Calculated properties

## tetragonal UPb (space group P4/mmm)
optB88-vdW results
computed band gap: 0.0 eV

## monoclinic CuInBr4 (space group C2/m)
DFT (r2SCAN) results
computed band gap: 0.7 eV

## Li8SnGeO8 (space group Amm2), +4.5% shear strain between [010] and [001]
WC results
computed band gap: 3.3 eV

## orthorhombic Mn3Co3Ni2 (space group Immm)
hybrid DFT (HSE06) results
remark: doubtful: the cell isn't fully relaxed
computed band gap: 0.0 eV

## rhombohedral PtIn2GeO6 (space group R3), +3.6% uniaxial strain along [0001]
DFT (PBEsol) results
computed band gap: 0.0 eV

## rhombohedral LaInS2 (space group R-3m), +3% biaxial strain in the (0001) plane
MS2 results
computed band gap: 1.7 eV

## MgCdBe2S4 (space group P3m1)
DFT (r2SCAN) results
computed band gap: 2.6 eV

## WCo2 (space group C2/m), on the lattice of TaCo2
DFT (r2SCAN) results
remark: doubtful: it relaxed to a cell whose proportions differ from the given one's by over 8%
computed band gap: 0.0 eV

## orthorhombic BaCoBi2 (space group Cmcm), spins ferromagnetic
DFT (PBEsol) results
computed band gap: 0.0 eV

## triclinic C2H5NO2 (space group P1), at 4 GPa
HSE06+D3 results
computed band gap: 6.8 eV

## rhombohedral Cu2In2SnSb (space group R3m), on the lattice of Au2In2SnSb
DFT (LDA) results
computed band gap: 0.0 eV

## cubic CrMn2 (space group Fd-3m)
DFT (LDA) results
computed band gap: 0.0 eV